First-principles data

crystal	space group	case	theory	result
orthorhombic HfZr2CN2	Immm	-	PBE	ΔE_f -1.54 eV atom⁻¹
LaBiAl2O6	R32	at 7.5 GPa	PBEsol	average volume per atom 10.4 Å^3/atom
rhombohedral Co2PtCu4	R3m	(0001) in-plane biaxial strain of -1.2%	PBE	net spin moment 0.49 μB per atom
tetragonal Ba3MnO5	I4/mcm	-	PBE+U	average volume per atom 17.7 Å^3/atom
Pb4C3Ge	P63mc	-	LDA	computed band-gap energy 0.00 eV
Nb3Mn8Si	P3m1	-	PBE	ΔE_f -0.15 eV atom⁻¹
WMo	Cmmm	+1.6% biaxial strain in the (100) plane	CHGNet 0.3.0 (machine-learned potential)	strain energy 6.467 meV atom⁻¹; direction-averaged in-plane stress σ_ip (positive for tension) 3.536 GPa
Fe2Co3Pt3	P4mm	-	EAM (force field)	Voigt–Reuss–Hill shear modulus 53.92 GPa; Young's modulus (Voigt–Reuss–Hill average) 148.1 GPa; elastic modulus C11 288.8 GPa; elastic modulus C12 167.7 GPa; elastic modulus C13 185.7 GPa; elastic modulus C33 184.8 GPa